Calculated properties

Ag$_5$CdAl$_2$ intermetallic [#25]; DFT-PBEsol; electronic DOS in a window of about ±0.2 eV centered on the Fermi energy 0.255 states/eV per atom
hexagonal chromium heminitride; DFT-PBEsol; electronic DOS in a window of about ±0.2 eV centered on the Fermi energy 1.005 states/eV per atom
AsNb$_4$P$_3$ [#25], (001) in-plane biaxial strain of +2%; SCAN; electronic DOS in a window of about ±0.2 eV centered on the Fermi energy 0.133 states/eV per atom
Ce$_3$In intermetallic [#221], (110)-plane biaxial strain: +1.5%, cell clamped out of plane; DFT-PBEsol; electronic DOS in a window of about ±0.2 eV centered on the Fermi energy 3.333 states/eV per atom; avg. Fermi velocity v$_F$ 1.205 10⁵ m/s; spin polarisation near the Fermi level 38.57 %; largest single-site spin moment (m$_{max}$) 0.684 μB; strain-induced change in total energy 3.236 meV/atom; average in-plane normal stress (+ tensile, − compressive) 1.758 GPa
PdNi$_3$ intermetallic [#65]; DFT (LDA); electronic DOS in a window of about ±0.2 eV centered on the Fermi energy 1.684 states/eV per atom; avg. Fermi velocity v$_F$ 2.387 10⁵ m/s; spin polarisation near the Fermi level -78.94 %; largest single-site spin moment (m$_{max}$) 0.715 μB
Ag$_2$Cu$_2$FP [#99], external pressure of 10 GPa; PBE+rVV10L; electronic DOS in a window of about ±0.2 eV centered on the Fermi energy 0.231 states/eV per atom
cobalt ruthenium silicide CoRu$_3$Si$_4$ [#6], external pressure of 8 GPa; DFT-PBE; electronic DOS in a window of about ±0.2 eV centered on the Fermi energy 0.592 states/eV per atom; spin polarisation near the Fermi level 1.39 %; largest single-site spin moment (m$_{max}$) 0.415 μB
CoCuIn intermetallic [#156]; DFT-PBE; electronic DOS in a window of about ±0.2 eV centered on the Fermi energy 0.734 states/eV per atom
WRuO4 [Cmmm], at 8 GPa; SCAN; electronic DOS in a window of about ±0.2 eV centered on the Fermi energy 0.366 states/eV per atom
TaNb2WC4 [Pmm2], +1.5% biaxial strain in the (001) plane; DFT-PBEsol; electronic DOS in a window of about ±0.2 eV centered on the Fermi energy 0.656 states/eV per atom; strain-induced change in total energy 10.42 meV/atom; average in-plane normal stress (+ tensile, − compressive) 10.30 GPa
As$_2$BeSi [#187]; DFT-r2SCAN; electronic DOS in a window of about ±0.2 eV centered on the Fermi energy 0.495 states/eV per atom; avg. Fermi velocity v$_F$ 6.843 10⁵ m/s
B2 HfRu [#221]; rev-vdW-DF2; electronic DOS in a window of about ±0.2 eV centered on the Fermi energy 0.231 states/eV per atom; avg. Fermi velocity v$_F$ 7.042 10⁵ m/s; G$_{Hill}$ 101.8 GPa; Hill-averaged Young's modulus 261.9 GPa; elastic stiffness constant C$_{11}$ 392.0 GPa; elastic stiffness constant C$_{12}$ 110.1 GPa
TiNbN2 [P-6m2]; DFT-r2SCAN; electronic DOS in a window of about ±0.2 eV centered on the Fermi energy 0.466 states/eV per atom; avg. Fermi velocity v$_F$ 3.602 10⁵ m/s
PtNi3Al4 [R3]; DFT (LDA); electronic DOS in a window of about ±0.2 eV centered on the Fermi energy 0.271 states/eV per atom
TiVO4 [I-4m2], started as I-4m2; DFT-PBE; electronic DOS in a window of about ±0.2 eV centered on the Fermi energy 0.548 states/eV per atom; spin polarisation near the Fermi level 95.45 %; largest single-site spin moment (m$_{max}$) 0.978 μB
AgGaSeTe [#8]; DFT (LDA); electronic DOS in a window of about ±0.2 eV centered on the Fermi energy 0.403 states/eV per atom; avg. Fermi velocity v$_F$ 6.888 10⁵ m/s